Computed values

HISS predicts that substitutional Sn on an Ga site near the amorphous HfO2/amorphous InGa3Zn2O8 interface (d = 2.6 Å from interface 1 into a-InGa3Zn2O8, local coordination 4 × O) (remark: one site in one model; shallow levels aren't counted) has a lowest-formation-energy charge state across the whole amorphous InGa3Zn2O8 band gap of 1 e.